Computed values

Within RPBE-D3//r²SCAN+rVV10, imidazole adsorbed on amorphous HfO2 with 6.7 OH per nm² (non-dissociative adsorption, θ = 0.84 nm⁻²) (remark: not checked against measurements; one small patch, and a learned potential made the glass) is found to have an adsorption energy (negative if bound) of -1.36 eV.
the gas-phase reaction of W(CO)5 with SiH2Cl2 giving the oxidative-addition product WH(SiHCl2)(CO)5 was studied in ωB97X-D3(BJ), where its Hirshfeld charge on the W in the first reactant equals 0.13 e, its Si-H distance (reacting bond in the second reactant) equals 1.47 Å, its Si-H Mayer bond order (reacting bond in the second reactant) equals 0.94 and its Hirshfeld charge on the Si in the second reactant equals 0.35 e.
Within PBE0-D3(BJ)//ωB97X-D3(BJ), the gas-phase dissociative electron attachment e⁻ + HfF4(NHMe2) → HfF3(NHMe2)⁻ + F (remark: not checked against measurements) is found to have a thermochemical threshold energy at 0 K of 6.42 eV.
Within r²SCAN+rVV10//rev-vdW-DF2, rhombohedral B4C in R-3m (remark: not checked against measurements) is found to have a harmonic enthalpy of formation at 298 K of -0.053 eV/atom.
a rutile TiO2 supercell (8 formula units) with 2 Ga and 1 Mo substituting for Ti atoms (most stable arrangement identified, unstressed, Imm2 (No. 44), ideal rutile frame with a ≤ b) was studied in r²SCAN+rVV10 (remark: not checked against measurements; the cell is polar, so this may be a frozen ferroelectric's response; undoped rutile TiO2 comes out much too soft; includes local shifts around the defects), where its ionic polarization from formal charges equals 12.8 μC/cm².
Within ωB97X-D3(BJ), gaseous HNEt2 (name: diethylamine) is found to have a zero-point energy of 4.092 eV.
Within r2SCAN meta-GGA, molybdenum in Im-3m (stretched along [110], otherwise unconstrained) is found to have a distance between the Mo-Mo neighbours that the load stretches most (at 0% tensile strain) of 2.729 Å, a distance between the Mo-Mo neighbours that the load stretches most (at 1% tensile strain) of 2.746 Å, a distance between the Mo-Mo neighbours that the load stretches most (at 2.5% tensile strain) of 2.771 Å, a distance between the Mo-Mo neighbours that the load stretches most (at 5% tensile strain) of 2.814 Å, a distance between the Mo-Mo neighbours that the load stretches most (at 7.5% tensile strain) of 2.858 Å and a distance between the Mo-Mo neighbours that the load stretches most (at 10% tensile strain) of 2.903 Å.
hexafluoroacetylacetone (enol) adsorbed on hydroxylated wurtzite ZnO(10-10), with 3.0 terminal OH, 3.0 bridging OH and 3.0 H2O per nm² (coverage 0.75 per nm², reacted: split into C5HO2F6 (on Zn) and H (on O), 1 O-H bond opened) was studied in RPBE-D3//r²SCAN+rVV10 (remark: not checked against measurements; other products may be lower), where its reactive adsorption energy from the gas (negative if exothermic) equals -0.86 eV.